Calculated properties

C1b MnPtSn
functional: DFT-PBE
remark: without LO-TO splitting
ω$_{max}$(Γ): 164 1/cm